Computed values

surface step MoO2(CH3)Cl* + H* → MoO2Cl* + CH4* on the (111) face of molybdenum by RPBE//rev-vdW-DF2 (remark: this method puts whole depositions too far uphill) => reaction energy E_rxn, non-interacting separate adsorbates -0.33 eV